DFT results

| formula | space group | method | shear modulus [GPa] | Young's modulus [GPa] |
|---|---|---|---|---|
| hexagonal LiBa₃Ir₂O₉ | P6₃/mmc | DFT-PBEsol | 36 | 96 |
| MgHf(BO3)2 | R-3 | r2SCAN+rVV10 | 89 | 224 |
| tetragonal CuIn₂PSe₂ | I4̄m2 | DFT-r2SCAN | 26 | 70 |
| monoclinic WNi | P2₁/m | DFT-r2SCAN | 85 | 232 |